Computed values

Formula & Space group & Case & Theory & Remark & Result \\
\hline
ZnSnSb2 & R3m & - & HSE06 & - & enthalpy of formation -0.09 eV per atom \\
Ru2Ta2W & I4mm, No. 107 & same cell size and shape as Ta2WMo2 & PBEsol & - & density of electronic states g(E) within roughly 0.2 eV on either side of the Fermi level 1.517 states/eV per atom; polarization-averaged intraband plasma energy 4.173 eV; Drude ħω_p (ab-plane component) 4.329 eV; ħω_p,c 3.843 eV; ρ_0λ averaged over transport directions 8.219 10⁻¹⁶ Ω m²; ρλ perpendicular to the c-axis 7.662 10⁻¹⁶ Ω m² \\
Be2Zn & Fd-3m, No. 227 & - & r2SCAN & - & density of electronic states g(E) within roughly 0.2 eV on either side of the Fermi level 0.118 states/eV per atom; polarization-averaged intraband plasma energy 5.027 eV; ρ_0λ averaged over transport directions 18.74 10⁻¹⁶ Ω m² \\
Cl2INa & C2/c, No. 15 & biaxial ε_∥ = -1%, (001) plane & HSE06 & - & calculated lowest direct band-gap energy E_dir 2.877 eV; E(ε) − E(0) 0.300 meV atom⁻¹; average in-plane stress (tensile positive) -0.150 GPa \\
Ti4C3 & C2/m & on the lattice of V4C3 & rVV10 & - & calculated energy band gap 0.00 eV \\
Cl4Ir4O3S & P3m1, No. 156 & - & LDA & doubtful: it relaxed to a cell whose proportions differ from the given one's by over 8% & electron effective mass m* 0.77 mₑ \\
Au5Ti & P-62m, No. 189 & - & optB88-vdW & - & calculated energy band gap 0.00 eV \\
Al2GeTe & I-42d & - & PET-MAD-S 1.6 (machine-learned potential) & - & enthalpy of formation -0.27 eV per atom \\
Hg3MgS4 & P-4m2, No. 115 & - & r2SCAN & doubtful & lattice thermal conductivity in the c direction at 300 K 0.605 W/mK \\
Sr3ZnGa3Si2 & P-62m & - & revTPSS & - & volume 22.6 Å³/atom \\
CaCd3O4 & Cmmm, No. 65 & - & r2SCAN & - & enthalpy of formation -1.76 eV per atom \\
Al3In4NP6 & R3m, No. 160 & - & PBEsol & - & enthalpy of formation -0.22 eV per atom \\
BaCrO6SrTa & F-43m, No. 216 & under 8 GPa & PBEsol & not the ground state & lowest optical phonon frequency at Γ (imaginary shown as negative) 65.46 cm-1 \\
Ba2MgO6Se & Fm-3m, No. 225 & - & r2SCAN & - & electron effective mass m* 0.33 mₑ \\
Hf6Se3Te & Amm2, No. 38 & biaxial ε_∥ = +1%, (001) plane & r2SCAN+D3(BJ) & - & longest center-to-vertex distance in the Te coordination polyhedron 3.092 Å; ε_⊥ (normal to the (001) plane) -0.897 % \\
Al4In2P3Sb3 & P3m1, No. 156 & - & rVV10 & - & volume 27.6 Å³/atom \\